clean (0001)-oriented α-Al2O3 surface, S atom (in SH; bonded to H, and to Al of the surface) of reacted H2S (split into SH (on Al) and H (on O)), coverage 0.73 per nm²
functional: PBEsol ΔSCF on r2SCAN+rVV10 geometries
remark: its lab check passed, but had no case like this; other products may be lower
S 2p3/2 BE (vs. E_vac of the adsorbate-free surface, one-point calibration to experiment): 167.03 eV

clean CoSi2(111) surface with Si–Co–Si trilayer termination, S atom (bonded to 2 C, and to Co of the surface) of intact adsorbed thiophene, coverage 0.91 per nm²
functional: RPBE ΔSCF on r2SCAN+rVV10 geometries
remark: its lab check passed, but had no case like this
binding energy E_b of the sulfur 2p3/2 level with respect to the Fermi energy after calibration to one experimental line: 163.51 eV

2×1-reconstructed Si(100) slab with both atoms of every dimer singly H-terminated, S atom (in O2S; bonded to 2 O, and to Si of the surface) of reacted SO2 (inserted into a surface Si-Si bond), coverage 0.85 per nm²
functional: r2SCAN ΔSCF on r2SCAN+rVV10 geometries
remark: its lab check passed, but had no case like this; other products may be lower; less sure, as electrons probably drifted into a level that the hole pulls down
S 2p3/2 BE (vs. E_vac of the adsorbate-free surface, one-point calibration to experiment): 170.00 eV

Ir(111) (clean surface), S atom (bonded to 3 Ir of the surface) of reacted H2S (split into S (on Ir) and 2 × H (on Ir)), coverage 0.98 per nm²
functional: r2SCAN ΔSCF on r2SCAN+rVV10 geometries
remark: other products may be lower
binding energy E_b of the sulfur 2p3/2 level with respect to the Fermi energy after calibration to one experimental line: 162.09 eV

OH-terminated amorphous SiO2 (4.1 OH nm⁻²), S atom (in a molecule with no bond to the surface; bonded to H and C; accepting an H bond from O) of intact adsorbed EtSH, coverage 0.69 per nm²
functional: HSE06 ΔSCF on r2SCAN+rVV10 geometries
remark: its lab check passed, but had no case like this; one small patch, and a learned potential made the glass; the surface is metastable, as it has a lower form
S 2p3/2 BE (vs. E_vac of the adsorbate-free surface, one-point calibration to experiment): 169.11 eV

OH-terminated amorphous HfO2 (6.7 OH nm⁻²), S atom (bonded to H and C, and to Hf of the surface) of intact adsorbed EtSH, coverage 0.84 per nm²
functional: HSE06 ΔSCF on r2SCAN+rVV10 geometries
remark: its lab check passed, but had no case like this; one small patch, and a learned potential made the glass
S 2p3/2 BE (vs. E_vac of the adsorbate-free surface, one-point calibration to experiment): 168.37 eV

bare Ru(0001), S atom (bonded to 3 O and C) of intact adsorbed MeSO3H, coverage 0.99 per nm²
functional: RPBE ΔSCF on r2SCAN+rVV10 geometries
remark: its lab check passed, but had no case like this; at best metastable, as a reacted form is lower
binding energy E_b of the sulfur 2p3/2 level with respect to the Fermi energy after calibration to one experimental line: 168.93 eV

OH-terminated amorphous InGaZnO4 (6.9 OH nm⁻²), S atom (in SH; bonded to H, and to Zn of the surface; accepting 2 H bonds from O, donating an H bond to O) of reacted H2S (split into SH (on Zn) and H (on O)), coverage 0.86 per nm²
functional: r2SCAN ΔSCF on r2SCAN+rVV10 geometries
remark: its lab check passed, but had no case like this; one small patch, and a learned potential made the glass; the surface is metastable, as it has a lower form; other products may be lower
S 2p3/2 BE (vs. E_vac of the adsorbate-free surface, one-point calibration to experiment): 166.56 eV

clean (110) surface of RuAl, S atom (bonded to O and Cl, and to Al of the surface) of intact adsorbed SOCl2, coverage 1.00 per nm²
functional: PBEsol ΔSCF on r2SCAN+rVV10 geometries
remark: its lab check passed, but had no case like this; partly dissociated, with a bond stretched by over 18%; at best metastable, as a reacted form is lower
binding energy E_b of the sulfur 2p3/2 level with respect to the Fermi energy after calibration to one experimental line: 163.01 eV

Rh(111) (clean surface), S atom (bonded to 2 C, and to Rh of the surface) of intact adsorbed thiophene, coverage 1.01 per nm²
functional: PBEsol ΔSCF on r2SCAN+rVV10 geometries
remark: its lab check passed, but had no case like this; at best metastable, as a reacted form is lower
binding energy E_b of the sulfur 2p3/2 level with respect to the Fermi energy after calibration to one experimental line: 163.59 eV

Mo(110), with half a layer of O in threefold hollows (2×1), S atom (bonded to H and C, and to 2 Mo of the surface) of intact adsorbed HexSH, coverage 0.89 per nm²
functional: r2SCAN ΔSCF on r2SCAN+rVV10 geometries
remark: its lab check passed, but had no case like this; at best metastable, as a reacted form is lower
binding energy E_b of the sulfur 2p3/2 level with respect to the Fermi energy after calibration to one experimental line: 163.90 eV

gaseous benzenethiol (PhSH), S atom (bonded to H and C), isolated molecule
functional: HSE06 ΔSCF on r2SCAN+rVV10 geometries
sulfur 2p3/2 ionisation energy referred to the vacuum level and calibrated against one measured line: 169.42 eV
XPS chemical shift of S 2p3/2 vs. S bonded to 2 H in H2S(g): -0.78 eV